Zn2CdS3 (No. 156); DFT (PBE); V/N 22.0 Å3/atom
SnTiCd2O6 (No. 146), biaxial ε∥ = +1.6%, (0001) plane; DFT (PBEsol); V/N 12.5 Å3/atom